crystal & space group & system & functional & density of states within about 0.4 eV of the Fermi level [states/eV per atom] \\
\hline
rhombohedral Ti5Al2C2N & R-3m, no. 166 & Sn substitutional on Ti (next to 3 C), 1 out of 20 & HISS & 0.272 \\